| crystal | symmetry | case | functional | DOS within ~0.4 eV of EF [states/eV per atom] |
|---|---|---|---|---|
| Nb2Y5O12 | C2/m, monoclinic | under biaxial strain of +2% in the (001) plane | r2SCAN-L | 0.094 |
| Ta3BaO8 | C2/m, monoclinic | - | LDA | 0.389 |